DFT results

compound; symmetry; case; theory; remark; theoretical bandgap energy [eV]; observed
Pd1 Sn2; I4/mcm; -; r²SCAN; -; 0.00; Pd1 Sn2 (phase not stated): band gap 0 eV (a metal, no gap)
S1 Si1 Te1; I212121; -; B3LYP; -; 2.54; -
C3 Cu1 K1 N6 Th1; P63; -; r2SCANh; -; 3.46; -
Hf2 N1 Zr3; P63/mmc; -; r²SCAN; -; 0.00; -
RbZnP3O9; R3; -; DD-r2SCANH with spin-orbit coupling; -; 9.55; -
Cs2 Na1 Rb3 Se3; Amm2; -; HSE06; -; 2.61; -
Tl2Cd2Te3; C2/m; -; r²SCAN; -; 1.01; -
dolomite-type barium titanium borate; -; -; HSE06; -; 4.23; -
Li3 P3 Ru2 Zn1; P4/nmm; spin polarization neglected; r²SCAN; -; 0.00; -
Ag2 Ca1 Lu2 S5; R3m; -; HSE06 with spin-orbit coupling; -; 2.42; -
Si1 Te3 U1; R-3; -; PBE; -; 0.00; -
Ca1 O7 Rb2 Ta2; I4/mmm; -; r2SCAN+rVV10; -; 2.58; -
BeV4O5; Cm; -; r²SCAN; -; 0.15; -
Cr1 La1 Na1 O6 Ru1; P21; -; r2SCAN+U; -; 0.97; -
BeCN2; Pna21; -; DD-RSH-CAM; -; 7.76; -
Cr1 Nd1 O1 S1; R-3m; -; r2SCANh; 4f levels left out; 1.16; -
Co10 Ge5 Mn4 Ta1; I4/m; -; r²SCAN; -; 0.00; -
magnesium metasilicate ilmenite; -; -; HSE06; -; 8.19; MgSiO3 (enstatite, Pbca): band gap 8.8 eV (300 K, normal-incidence specular reflectance)
RbClO4 (rubidium perchlorate); P4/nbm; -; HSE06; -; 7.29; -